[r²SCAN] IrLiTeO6 (#163): ωp = 1.26 eV, square root of the mean-square Fermi velocity = 2.02 ×10⁵ m/s, ρλ = 67.5 ×10⁻¹⁶ Ω m², lowest free-carrier plasma energy = 0.06 eV, maximum plasma frequency = 1.55 eV, ρλ product along the best axis = 45.0 ×10⁻¹⁶ Ω m²